Calculations on C13H9ClO2 (space group P-1) with r2SCAN+rVV10 yield an electron mass (at 7° from the normal to the ac plane) of 4.3 m_e, an electron mass (at 3° from the normal to the bc plane) of 8.0 m_e and an electron mass (at 5° from c) of 18 m_e. With DFT (r2SCAN), we obtain for Mn2Ni9Te (space group P4/mmm) a magnetisation of 1.03 T and a spin polarisation at Fermi level of -26 %. With DFT (r2SCAN), we obtain for Sm2H4S (space group R-3m) a field gradient Vzz (S) of 0.39 ×10²¹ V/m², a field gradient's asymmetry (S) of 0.00, a quadrupole coupling size (S) of 0.651 MHz and a highest NQR line (S) of 0.326 MHz. Calculations on CsNbS6 (space group Cc) with r2SCAN+rVV10 shifted to the HSE06 gap yield a refractive index at long wavelengths of 2.41, an electronic permittivity of 5.79, a refractive index at 589 nm of 2.59, a birefringence at long wavelengths of 0.221, a birefringence at 589 nm of 0.275 and an onset of direct absorption at 1 per μm of 2.75 eV. Calculations on Ba2Pt6ZnAs (space group C2/m) with DFT (r2SCAN) yield a states at Fermi level with spin-orbit coupling of 0.39 per eV per atom. Calculations on Ba2CaV2O8 (space group R-3m) with DFT (r2SCAN) yield a distance to the next valence band of 0.00 eV. Calculations on Cr3Pd12Zn (space group P4/mmm) with DFT (r2SCAN) yield a volume of 14.7 Å³ per atom. Calculations on Ti2Sn3O10 (space group Cmm2) with r2SCAN + SOC yield a valence spin splitting of 0.00 meV and a conduction spin splitting of 0.00 meV. With DFT (r2SCAN), we obtain for CsZn4As3 (space group P4/mmm) a quadrupole coupling size (Zn) of 14.7 MHz and a highest NQR line (Zn) of 4.19 MHz. With r2SCAN+U+rVV10, we obtain for RbCaMnBr5 (space group C2/c) a nearest neighbours (Mn–Br) of 2.51 Å, a nearest neighbours (Ca–Br) of 2.77 Å and a nearest neighbours (Rb–Br) of 3.33 Å. With DFT (r2SCAN), we obtain for Zr5Ag (space group P4/mmm) a states at the Fermi level of 1.06 per eV per atom. With DFT (r2SCAN), we obtain for Hf4AuC2Sb (space group P-6m2) a mean Bader charge (Hf) of 1.74 e, a mean Bader charge (Au) of -1.41 e, a mean Bader charge (C) of -2.26 e and a mean Bader charge (Sb) of -1.04 e. Calculations on AlWReO8 (space group P3m1) with hybrid DFT (HSE06) yield a calculated band gap of 4.56 eV. With r2SCAN+rVV10, we obtain for Cs4ZrO4 (space group P21/c) a mean Bader basin volume (Cs) of 35.0 Å³, a mean Bader basin volume (Zr) of 13.3 Å³ and a mean Bader basin volume (O) of 19.3 Å³. With r2SCAN + SOC, we obtain for LaAlS3 (space group Pna21) a valence spin splitting of 6 meV and a conduction spin splitting of 3 meV. With DFT (r2SCAN), we obtain for YSc2Ag6 (space group C2/m) an electrons per atom (filled shells, Y 4d) of 2.3, a band centre from the Fermi level (filled shells, Y 4d) of -2.47 eV, an electrons per atom (filled shells, Sc 3d) of 1.9, a band centre from the Fermi level (filled shells, Sc 3d) of -1.83 eV, an electrons per atom (filled shells, Ag 4d) of 9.8 and a band centre from the Fermi level (filled shells, Ag 4d) of -5.30 eV. Calculations on Ra2ScPaO6 (space group Fm-3m) with DFT (r2SCAN) yield an electron density of states mass of 33 m_e, an effective density of conduction states at 300 K of 4.8e+21 per cm³, a distance to the next conduction band of 0.43 eV, a hole mass of 1.5 m_e, a hole density of states mass of 11 m_e and an effective density of valence states at 300 K of 9.5e+20 per cm³. With r2SCAN+rVV10, we obtain for C8H11Cl2O2PPd (space group P-1) an electrons per atom (filled shells, Pd 4d) of 8.9, a band centre from the valence band top (filled shells, Pd 4d) of -1.78 eV, an electrons per atom (filled shells, H 1s) of 0.7, a band centre from the valence band top (filled shells, H 1s) of -5.11 eV, an electrons per atom (filled shells, C 2p) of 2.9 and a band centre from the valence band top (filled shells, C 2p) of -4.54 eV. With r2SCAN+rVV10, we obtain for Y6GeAs2Te3 (space group C2/m) a bulk modulus of 72 GPa. With DFT (r2SCAN), we obtain for Ba8In (space group I4/mmm) a nearest neighbours (Ba–In) of 3.79 Å and a nearest neighbours (Ba–Ba) of 4.17 Å. Calculations on Ag3Zn2In (space group Pmmn) with DFT (r2SCAN) yield a volume of 17.2 Å³ per atom. With DFT (r2SCAN), we obtain for Ba2BiZnO5 (space group Cmc21) (remark: metallic, and in good metals electrons carry most of the heat) a bulk over shear modulus of 2.27, a longitudinal sound speed of 3.80 km/s, a transverse sound speed of 2.00 km/s, a mean sound speed of 2.24 km/s, a Debye temperature of 261 K and a minimum lattice thermal conductivity of 0.67 W/(m K). Calculations on Ti2Ta3Ge3 (space group P63/mcm) with DFT (r2SCAN) yield a states at the Fermi level of 0.87 per eV per atom. Calculations on FeRuIrGe (space group F-43m) with DFT (r2SCAN) yield a nearest neighbours (Fe–Ir) of 2.60 Å, a nearest neighbours (Fe–Ru) of 2.60 Å and a nearest neighbours (Ru–Ge) of 2.60 Å.